Relaxed structures from a DFT study of these cases:
- B on Si's site with added H near the interface of pseudomorphic Si0.75Ge0.25 on Si(001)
- B on Si's site near the interface of pseudomorphic Si0.75Ge0.25 on Si(001)

They can include metastable forms and reference structures, such as a clean host or a free molecule. Learned potentials proposed many of the starting structures, and made any amorphous part.

A periodic cell (BGe30HSi209, charge -1, net moment 1 μB), relaxed in r2SCAN:
241
Lattice="12.174 0 0 0 12.174 0 0 0 32.9198" pbc="T T T"
Si 7.922 0.606 0.698
Si 11.575 1.861 0.703
Si 3.046 3.041 0.721
Si 6.688 4.295 0.699
Ge 10.358 5.481 0.729
Si 1.839 6.699 0.728
Si 5.474 7.934 0.719
Ge 9.128 9.147 0.722
Ge 0.641 10.316 0.699
Si 4.277 11.574 0.725
Ge 0.033 0.034 2.096
Si 3.668 1.224 2.093
Ge 7.318 2.451 2.091
Si 10.991 3.639 2.122
Si 2.415 4.858 2.075
Si 6.111 6.114 2.066
Si 9.764 7.323 2.124
Si 1.245 8.499 2.131
Si 4.863 9.748 2.101
Si 8.478 10.987 2.102
Si 7.92 6.73 3.436
Si 1.878 0.619 3.487
Si 5.479 1.807 3.473
Si 9.175 3.038 3.479
Si 0.626 4.274 3.489
Ge 4.254 5.505 3.454
Si 11.59 7.906 3.488
Si 3.054 9.163 3.498
Si 6.675 10.361 3.477
Ge 10.326 11.571 3.496
Ge 8.56 4.901 4.843
Si 7.299 8.523 4.806
Si 10.984 9.72 4.844
Si 6.076 0.009 4.856
Si 9.753 1.253 4.888
Ge 1.252 2.435 4.907
Ge 4.862 3.626 4.892
Si 0.017 6.088 4.866
Si 3.617 7.329 4.854
Si 2.494 11.008 4.87
Si 7.918 0.605 6.196
Si 6.712 4.307 6.232
Si 1.83 6.69 6.237
Ge 5.481 7.89 6.221
Ge 9.14 9.091 6.215
Ge 0.632 10.377 6.237
Si 11.555 1.831 6.281
Si 10.393 5.481 6.261
Si 4.274 11.672 6.278
Si 3.072 3.024 6.355
Si 7.513 2.509 7.47
Si 10.985 3.666 7.637
Si 2.442 4.884 7.63
Si 6.075 6.06 7.648
Si 9.723 7.26 7.629
Si 1.215 8.504 7.595
Ge 4.885 9.794 7.61
Ge 8.538 10.976 7.641
Si 0.017 0.037 7.656
Si 3.775 1.275 7.791
H 6.237 2.197 8.429
Si 1.854 0.631 9.006
Si 9.171 3.062 9.023
Si 0.632 4.269 9.014
Si 4.275 5.381 9.009
Si 7.897 6.682 8.984
Ge 11.557 7.922 9.01
Ge 3.015 9.13 9.014
Si 6.677 10.43 9.023
Si 10.384 11.588 9.03
B 5.213 1.791 9.177
Ge 6.012 0.184 10.287
Si 4.857 3.474 10.303
Si 9.712 1.212 10.38
Si 1.241 2.443 10.374
Si 8.459 4.865 10.363
Si 0.019 6.076 10.389
Ge 3.667 7.233 10.406
Ge 7.292 8.55 10.377
Si 10.944 9.767 10.417
Si 2.372 10.976 10.386
Si 7.882 0.646 11.743
Si 6.638 4.214 11.709
Ge 10.308 5.511 11.737
Ge 4.222 11.591 11.75
Ge 11.572 1.8 11.753
Si 3.042 3.047 11.755
Si 1.806 6.671 11.793
Si 5.491 7.875 11.792
Si 9.123 9.17 11.778
Si 0.598 10.341 11.774
Si 3.594 1.236 13.149
Si 7.313 2.459 13.12
Si 2.443 4.859 13.144
Si 6.08 6.039 13.124
Si 9.685 7.342 13.137
Si 1.232 8.522 13.124
Si 8.495 10.993 13.122
Ge 10.943 3.663 13.18
Ge 4.872 9.721 13.17
Si 12.171 12.136 13.164
Si 1.815 0.574 14.521
Ge 5.465 1.832 14.518
Si 9.079 3.075 14.535
Si 0.641 4.259 14.517
Si 4.257 5.479 14.518
Si 7.888 6.69 14.507
Ge 11.543 7.946 14.506
Si 3.013 9.113 14.544
Si 6.72 10.361 14.54
Si 10.325 11.564 14.498
Ge 9.707 1.224 15.905
Ge 1.219 2.42 15.916
Si 4.864 3.682 15.914
Si 8.503 4.891 15.903
Ge 0.011 6.073 15.923
Si 3.652 7.298 15.895
Si 7.302 8.518 15.885
Si 10.927 9.778 15.908
Si 2.421 10.943 15.9
Si 6.075 12.155 15.915
Si 7.87 0.597 17.298
Si 11.547 1.831 17.309
Si 3.068 3.057 17.294
Si 6.689 4.277 17.273
Si 10.318 5.469 17.288
Si 1.857 6.706 17.297
Si 5.477 7.921 17.256
Si 9.117 9.128 17.265
Si 0.591 10.36 17.266
Si 4.244 11.558 17.266
Si 12.166 0 18.648
Si 3.655 1.216 18.638
Si 7.291 2.444 18.639
Si 6.082 6.101 18.635
Si 9.733 7.309 18.637
Si 1.213 8.535 18.634
Si 4.862 9.739 18.632
Si 8.507 10.947 18.642
Si 10.94 3.657 18.656
Si 2.439 4.874 18.654
Si 1.824 0.615 20.001
Si 5.473 1.83 20.007
Si 9.116 3.043 20.009
Si 0.603 4.269 20.005
Si 4.264 5.487 20.009
Si 7.907 6.705 20.001
Si 11.563 7.916 19.996
Si 3.038 9.139 20
Si 6.684 10.345 20.004
Si 10.337 11.561 20.002
Si 6.085 0.002 21.365
Si 9.732 1.216 21.366
Si 1.213 2.44 21.363
Si 4.868 3.657 21.368
Si 8.514 4.876 21.364
Si 12.171 6.094 21.365
Si 3.647 7.313 21.366
Si 7.298 8.525 21.369
Si 10.952 9.739 21.364
Si 2.434 10.964 21.365
Si 7.91 0.609 22.73
Si 11.561 1.829 22.724
Si 3.039 3.051 22.726
Si 6.694 4.265 22.73
Si 10.344 5.483 22.725
Si 1.823 6.703 22.727
Si 5.473 7.918 22.73
Si 9.127 9.133 22.729
Si 0.606 10.353 22.724
Si 4.26 11.572 22.728
Si 12.172 0.005 24.088
Si 3.651 1.225 24.088
Si 7.304 2.438 24.089
Si 10.954 3.657 24.087
Si 2.432 4.877 24.089
Si 6.085 6.092 24.091
Si 9.738 7.307 24.089
Si 1.216 8.529 24.089
Si 4.869 9.746 24.09
Si 8.522 10.959 24.093
Si 1.825 0.617 25.45
Si 0.607 4.268 25.45
Si 5.478 1.831 25.45
Si 9.131 3.047 25.451
Si 4.259 5.483 25.451
Si 7.914 6.699 25.452
Si 11.564 7.919 25.451
Si 3.043 9.139 25.45
Si 6.696 10.352 25.453
Si 10.349 11.572 25.453
Si 6.087 0.005 26.813
Si 9.742 1.224 26.818
Si 1.219 2.444 26.813
Si 4.871 3.657 26.811
Si 8.521 4.871 26.814
Si 0 6.093 26.815
Si 3.653 7.311 26.81
Si 7.308 8.525 26.813
Si 10.959 9.745 26.814
Si 2.437 10.966 26.811
Si 7.913 0.615 28.175
Si 11.57 1.837 28.179
Si 3.048 3.052 28.174
Si 6.695 4.264 28.177
Si 10.348 5.481 28.175
Si 1.829 6.705 28.173
Si 5.482 7.915 28.17
Si 9.133 9.138 28.177
Si 0.613 10.356 28.173
Si 4.261 11.573 28.176
Si 0.01 0.009 29.535
Si 3.657 1.228 29.539
Si 7.304 2.438 29.54
Si 10.962 3.662 29.546
Si 2.442 4.88 29.535
Si 6.085 6.09 29.537
Si 9.738 7.308 29.534
Si 1.225 8.532 29.536
Si 4.877 9.741 29.529
Si 8.525 10.966 29.539
Si 1.834 0.617 30.901
Si 5.48 1.834 30.909
Si 9.131 3.047 30.902
Si 0.623 4.275 30.902
Si 4.261 5.487 30.907
Si 7.909 6.703 30.895
Si 11.569 7.916 30.888
Si 3.059 9.132 30.896
Si 6.696 10.356 30.896
Si 10.357 11.582 30.893
Si 10.961 9.746 32.23
Si 2.482 10.968 32.247
Si 6.093 0.004 32.267
Si 9.751 1.226 32.271
Si 1.228 2.446 32.263
Si 4.864 3.66 32.272
Si 8.506 4.873 32.252
Si 0.03 6.109 32.26
Si 3.655 7.312 32.277
Si 7.281 8.523 32.253

A periodic cell (BGe30HSi209, charge -2), relaxed in r2SCAN:
241
Lattice="12.174 0 0 0 12.174 0 0 0 32.9198" pbc="T T T"
Si 7.923 0.602 0.696
Si 11.575 1.857 0.702
Si 3.047 3.036 0.72
Si 6.688 4.29 0.697
Ge 10.358 5.476 0.728
Si 1.839 6.694 0.728
Si 5.474 7.93 0.717
Ge 9.129 9.144 0.72
Ge 0.643 10.311 0.697
Si 4.277 11.57 0.724
Ge 0.035 0.029 2.093
Si 3.668 1.22 2.092
Ge 7.318 2.446 2.09
Si 10.991 3.634 2.121
Si 2.416 4.853 2.073
Si 6.111 6.11 2.063
Si 9.764 7.318 2.122
Si 1.245 8.494 2.13
Si 4.864 9.743 2.1
Si 8.479 10.982 2.1
Si 7.92 6.726 3.434
Si 1.879 0.615 3.485
Si 5.479 1.802 3.473
Si 9.175 3.034 3.478
Si 0.627 4.27 3.487
Ge 4.255 5.5 3.453
Si 11.589 7.902 3.487
Si 3.054 9.159 3.497
Si 6.676 10.356 3.476
Ge 10.328 11.567 3.494
Ge 8.558 4.897 4.843
Si 7.299 8.518 4.805
Si 10.984 9.715 4.842
Si 6.077 0.004 4.854
Si 9.753 1.248 4.886
Ge 1.252 2.43 4.906
Ge 4.862 3.621 4.892
Si 0.016 6.083 4.865
Si 3.617 7.324 4.852
Si 2.494 11.003 4.868
Si 7.921 0.599 6.192
Si 6.712 4.301 6.232
Si 1.83 6.686 6.236
Ge 5.481 7.885 6.22
Ge 9.141 9.087 6.213
Ge 0.632 10.373 6.236
Si 11.554 1.828 6.281
Si 10.392 5.477 6.261
Si 4.274 11.67 6.277
Si 3.072 3.019 6.354
Si 7.519 2.502 7.462
Si 10.984 3.662 7.637
Si 2.442 4.879 7.628
Si 6.074 6.054 7.647
Si 9.722 7.255 7.628
Si 1.214 8.499 7.593
Ge 4.885 9.79 7.609
Ge 8.537 10.972 7.639
Si 0.017 0.033 7.655
Si 3.774 1.271 7.792
H 6.237 2.198 8.433
Si 1.855 0.626 9.004
Si 9.171 3.058 9.019
Si 0.633 4.264 9.012
Si 4.274 5.377 9.008
Si 7.896 6.677 8.982
Ge 11.557 7.918 9.009
Ge 3.015 9.126 9.012
Si 6.677 10.427 9.023
Si 10.383 11.585 9.029
B 5.212 1.791 9.176
Ge 6.01 0.182 10.285
Si 4.854 3.47 10.302
Si 9.71 1.208 10.378
Si 1.242 2.438 10.373
Si 8.458 4.859 10.361
Si 0.019 6.071 10.387
Ge 3.665 7.229 10.405
Ge 7.291 8.546 10.375
Si 10.942 9.763 10.415
Si 2.371 10.971 10.385
Si 7.881 0.642 11.741
Si 6.637 4.21 11.708
Ge 10.306 5.507 11.735
Ge 4.221 11.587 11.748
Ge 11.571 1.796 11.751
Si 3.041 3.044 11.756
Si 1.805 6.667 11.792
Si 5.49 7.87 11.791
Si 9.122 9.166 11.777
Si 0.596 10.337 11.773
Si 3.593 1.232 13.148
Si 7.312 2.454 13.117
Si 2.441 4.855 13.144
Si 6.079 6.034 13.123
Si 9.683 7.338 13.134
Si 1.231 8.518 13.122
Si 8.494 10.989 13.12
Ge 10.943 3.659 13.178
Ge 4.871 9.717 13.168
Si 12.171 12.132 13.162
Si 1.815 0.569 14.519
Ge 5.465 1.828 14.516
Si 9.079 3.071 14.533
Si 0.64 4.256 14.517
Si 4.256 5.476 14.516
Si 7.887 6.686 14.505
Ge 11.542 7.942 14.504
Si 3.012 9.109 14.543
Si 6.72 10.357 14.539
Si 10.324 11.56 14.496
Ge 9.706 1.22 15.903
Ge 1.219 2.416 15.914
Si 4.863 3.678 15.912
Si 8.502 4.887 15.901
Ge 0.01 6.069 15.922
Si 3.651 7.294 15.894
Si 7.301 8.514 15.883
Si 10.926 9.774 15.906
Si 2.42 10.938 15.898
Si 6.074 12.15 15.914
Si 7.869 0.593 17.297
Si 11.546 1.826 17.308
Si 3.068 3.053 17.292
Si 6.689 4.273 17.271
Si 10.317 5.465 17.288
Si 1.857 6.702 17.296
Si 5.476 7.917 17.254
Si 9.117 9.124 17.264
Si 0.591 10.356 17.265
Si 4.243 11.554 17.265
Si 3.654 1.212 18.637
Si 7.29 2.44 18.637
Si 6.081 6.097 18.633
Si 9.732 7.305 18.635
Si 1.213 8.53 18.633
Si 4.861 9.734 18.63
Si 8.506 10.943 18.64
Si 12.165 12.17 18.647
Si 10.94 3.652 18.654
Si 2.438 4.869 18.653
Si 1.823 0.611 20
Si 5.473 1.826 20.005
Si 9.116 3.039 20.008
Si 0.603 4.265 20.004
Si 4.264 5.484 20.008
Si 7.907 6.7 20
Si 11.562 7.913 19.995
Si 3.038 9.135 19.999
Si 6.684 10.341 20.003
Si 10.336 11.557 20.001
Si 9.731 1.211 21.365
Si 1.213 2.436 21.362
Si 4.867 3.653 21.366
Si 8.514 4.871 21.363
Si 12.17 6.09 21.364
Si 3.647 7.309 21.364
Si 7.297 8.52 21.368
Si 10.952 9.735 21.363
Si 2.434 10.96 21.363
Si 6.085 12.172 21.363
Si 7.91 0.605 22.729
Si 11.561 1.825 22.723
Si 3.039 3.047 22.725
Si 6.694 4.261 22.729
Si 10.344 5.479 22.723
Si 1.823 6.699 22.725
Si 5.473 7.914 22.729
Si 9.127 9.129 22.728
Si 0.606 10.349 22.723
Si 4.259 11.568 22.726
Si 12.172 0.001 24.086
Si 3.651 1.221 24.087
Si 7.304 2.433 24.088
Si 10.954 3.652 24.085
Si 2.432 4.872 24.087
Si 6.084 6.087 24.089
Si 9.738 7.303 24.088
Si 1.216 8.525 24.088
Si 4.869 9.742 24.088
Si 8.521 10.955 24.091
Si 1.825 0.613 25.448
Si 5.478 1.827 25.449
Si 9.131 3.043 25.45
Si 0.607 4.264 25.448
Si 4.259 5.479 25.449
Si 11.564 7.915 25.45
Si 3.043 9.135 25.449
Si 7.914 6.695 25.45
Si 6.696 10.348 25.452
Si 10.349 11.568 25.451
Si 6.087 0.001 26.812
Si 9.742 1.22 26.816
Si 1.219 2.439 26.811
Si 4.871 3.653 26.81
Si 8.521 4.867 26.813
Si 0 6.089 26.813
Si 3.653 7.307 26.808
Si 7.308 8.521 26.812
Si 10.959 9.741 26.813
Si 2.437 10.961 26.81
Si 7.913 0.611 28.174
Si 11.571 1.833 28.177
Si 3.048 3.048 28.172
Si 6.695 4.259 28.175
Si 10.348 5.477 28.174
Si 1.83 6.701 28.171
Si 5.483 7.911 28.169
Si 9.134 9.134 28.175
Si 0.613 10.352 28.172
Si 4.262 11.569 28.175
Si 0.01 0.005 29.533
Si 3.657 1.223 29.538
Si 7.305 2.433 29.539
Si 10.962 3.657 29.544
Si 2.442 4.876 29.533
Si 6.085 6.085 29.536
Si 9.739 7.303 29.532
Si 1.225 8.528 29.535
Si 4.877 9.737 29.527
Si 8.525 10.961 29.537
Si 1.835 0.613 30.9
Si 5.481 1.829 30.908
Si 9.131 3.042 30.9
Si 0.623 4.271 30.9
Si 4.261 5.483 30.906
Si 7.91 6.699 30.893
Si 11.569 7.912 30.887
Si 3.059 9.128 30.894
Si 6.696 10.352 30.895
Si 10.358 11.578 30.892
Si 8.506 4.868 32.25
Si 10.962 9.741 32.228
Si 2.484 10.964 32.245
Si 6.093 -0.001 32.266
Si 9.751 1.222 32.27
Si 1.229 2.442 32.262
Si 4.864 3.655 32.27
Si 0.03 6.104 32.258
Si 3.655 7.307 32.275
Si 7.281 8.518 32.252

A periodic cell (BGe30HSi209), relaxed in HSE06:
241
Lattice="12.174 0 0 0 12.174 0 0 0 32.9198" pbc="T T T"
Si 7.907 0.598 0.69
Si 11.553 1.855 0.695
Si 3.031 3.032 0.713
Si 6.672 4.287 0.692
Ge 10.334 5.473 0.718
Si 1.824 6.68 0.709
Si 5.465 7.927 0.712
Ge 9.112 9.128 0.726
Ge 0.616 10.309 0.698
Si 4.263 11.564 0.718
Ge 12.162 0.026 2.098
Si 3.652 1.215 2.081
Ge 7.303 2.443 2.087
Si 10.954 3.63 2.111
Si 2.402 4.849 2.067
Si 6.102 6.109 2.06
Si 9.738 7.298 2.136
Si 1.218 8.472 2.107
Si 4.851 9.74 2.093
Si 8.462 10.979 2.094
Ge 4.247 5.498 3.447
Si 1.852 0.608 3.462
Si 5.46 1.794 3.466
Si 9.151 3.029 3.491
Si 0.589 4.282 3.457
Si 7.899 6.693 3.46
Si 11.573 7.89 3.483
Si 3.03 9.123 3.46
Si 6.664 10.354 3.471
Ge 10.28 11.578 3.524
Si 6.096 0.013 4.849
Si 7.29 8.515 4.795
Si 10.961 9.705 4.832
Si 2.44 10.961 4.807
Si 9.676 1.255 4.931
Ge 1.177 2.429 4.859
Ge 4.885 3.628 4.887
Ge 8.508 4.855 4.892
Si 12.17 6.075 4.867
Si 3.607 7.321 4.851
Si 1.819 6.679 6.233
Ge 5.479 7.886 6.215
Ge 9.127 9.078 6.212
Ge 0.608 10.36 6.227
Si 4.259 11.567 6.166
Si 7.843 0.679 6.294
Si 11.511 1.83 6.281
Si 3.003 3.094 6.253
Si 6.698 4.21 6.334
Si 10.374 5.463 6.263
Si 3.449 1.161 7.473
Si 12.146 0.022 7.639
Si 2.428 4.884 7.648
Si 6.075 6.052 7.633
Si 9.716 7.248 7.629
Si 1.206 8.494 7.589
Ge 4.888 9.786 7.623
Ge 8.53 10.979 7.616
Si 10.94 3.651 7.653
Si 7.182 2.407 7.786
H 4.705 1.529 8.418
Si 1.786 0.607 9.022
Si 9.105 3.037 9.012
Si 0.605 4.262 9.008
Si 4.292 5.381 9.006
Si 7.894 6.669 8.986
Ge 11.552 7.916 9.01
Ge 3.012 9.117 9.008
Si 6.699 10.433 9.024
Si 10.361 11.581 9.036
B 5.725 1.954 9.166
Ge 6.12 0.213 10.295
Si 4.972 3.505 10.293
Si 9.744 1.23 10.382
Si 1.274 2.464 10.372
Si 8.493 4.862 10.366
Si 0.036 6.078 10.392
Ge 3.68 7.228 10.41
Ge 7.307 8.546 10.375
Si 10.959 9.77 10.417
Si 2.402 10.969 10.385
Si 3.118 3.042 11.716
Si 6.691 4.249 11.742
Ge 10.33 5.518 11.742
Ge 4.271 11.626 11.719
Si 7.954 0.644 11.783
Ge 11.61 1.8 11.754
Si 1.823 6.668 11.795
Si 5.508 7.877 11.795
Si 9.14 9.171 11.782
Si 0.619 10.344 11.773
Si 3.618 1.243 13.143
Si 7.341 2.466 13.13
Si 2.483 4.846 13.12
Si 6.103 6.058 13.148
Si 9.703 7.347 13.143
Si 1.252 8.524 13.123
Si 8.53 10.984 13.148
Ge 10.969 3.664 13.18
Ge 4.893 9.74 13.153
Si 0.023 12.134 13.169
Si 1.84 0.575 14.519
Ge 5.487 1.835 14.52
Si 9.105 3.08 14.545
Si 0.678 4.254 14.506
Si 4.275 5.48 14.52
Si 7.911 6.701 14.522
Ge 11.564 7.952 14.51
Si 3.036 9.121 14.537
Si 6.738 10.363 14.546
Si 10.357 11.561 14.513
Ge 9.727 1.224 15.913
Ge 1.242 2.419 15.918
Si 4.883 3.686 15.918
Si 8.523 4.896 15.91
Ge 0.038 6.07 15.916
Si 3.67 7.304 15.892
Si 7.319 8.525 15.896
Si 10.951 9.778 15.921
Si 2.441 10.944 15.9
Si 6.092 12.156 15.92
Si 7.885 0.597 17.303
Si 11.567 1.832 17.315
Si 3.088 3.058 17.299
Si 6.706 4.279 17.277
Si 10.341 5.469 17.288
Si 1.877 6.71 17.298
Si 5.491 7.921 17.259
Si 9.134 9.132 17.273
Si 0.614 10.363 17.273
Si 4.26 11.558 17.27
Si 3.669 1.215 18.641
Si 7.303 2.444 18.642
Si 6.094 6.101 18.638
Si 9.749 7.308 18.637
Si 1.229 8.535 18.638
Si 4.874 9.737 18.634
Si 8.52 10.948 18.649
Si 0.007 0.001 18.653
Si 10.955 3.657 18.66
Si 2.454 4.876 18.655
Si 1.837 0.615 20.004
Si 5.485 1.828 20.009
Si 9.128 3.043 20.011
Si 0.616 4.27 20.006
Si 4.276 5.486 20.012
Si 7.92 6.703 20.001
Si 11.575 7.917 19.998
Si 3.05 9.138 20.004
Si 6.694 10.344 20.007
Si 10.35 11.562 20.005
Si 6.093 0 21.367
Si 9.74 1.215 21.367
Si 1.222 2.44 21.364
Si 4.875 3.655 21.369
Si 8.522 4.874 21.365
Si 0.005 6.094 21.366
Si 3.656 7.311 21.367
Si 7.306 8.522 21.369
Si 10.96 9.738 21.365
Si 2.442 10.963 21.367
Si 7.917 0.606 22.73
Si 11.568 1.828 22.724
Si 3.046 3.049 22.727
Si 6.7 4.263 22.73
Si 10.35 5.481 22.724
Si 1.829 6.701 22.728
Si 5.48 7.915 22.73
Si 9.134 9.131 22.728
Si 0.612 10.352 22.724
Si 4.266 11.57 22.729
Si 0.001 0.003 24.087
Si 3.652 1.222 24.087
Si 7.306 2.434 24.088
Si 10.957 3.654 24.086
Si 2.434 4.873 24.088
Si 6.087 6.088 24.09
Si 9.74 7.304 24.088
Si 1.218 8.526 24.088
Si 4.872 9.742 24.088
Si 8.524 10.956 24.091
Si 1.825 0.613 25.448
Si 5.478 1.827 25.448
Si 9.131 3.043 25.448
Si 0.608 4.264 25.448
Si 4.26 5.479 25.449
Si 7.914 6.695 25.449
Si 11.565 7.915 25.449
Si 3.044 9.135 25.448
Si 6.696 10.348 25.45
Si 10.35 11.568 25.451
Si 6.083 0 26.809
Si 9.738 1.219 26.813
Si 1.215 2.438 26.811
Si 4.867 3.652 26.808
Si 8.518 4.866 26.81
Si 12.171 6.089 26.811
Si 3.649 7.307 26.806
Si 7.304 8.521 26.81
Si 10.956 9.74 26.811
Si 2.433 10.961 26.808
Si 7.907 0.609 28.17
Si 11.564 1.829 28.174
Si 3.043 3.046 28.171
Si 6.69 4.258 28.171
Si 10.342 5.475 28.17
Si 1.824 6.699 28.169
Si 5.475 7.911 28.165
Si 9.128 9.133 28.172
Si 0.609 10.35 28.169
Si 4.256 11.568 28.172
Si 0 0 29.531
Si 3.647 1.221 29.535
Si 7.294 2.431 29.534
Si 10.951 3.653 29.539
Si 2.433 4.873 29.529
Si 6.074 6.084 29.528
Si 9.729 7.3 29.527
Si 1.217 8.525 29.532
Si 4.867 9.736 29.525
Si 8.516 10.959 29.533
Si 1.823 0.61 30.897
Si 5.469 1.827 30.903
Si 9.118 3.039 30.893
Si 0.611 4.263 30.892
Si 4.252 5.481 30.9
Si 7.897 6.697 30.884
Si 11.559 7.906 30.88
Si 3.048 9.126 30.893
Si 6.686 10.349 30.89
Si 10.345 11.571 30.889
Si 8.486 4.865 32.238
Si 0.013 6.094 32.247
Si 7.269 8.514 32.245
Si 10.943 9.73 32.225
Si 2.465 10.961 32.246
Si 9.734 1.217 32.26
Si 1.212 2.437 32.258
Si 4.85 3.654 32.265
Si 3.645 7.304 32.27
Si 6.08 12.17 32.26
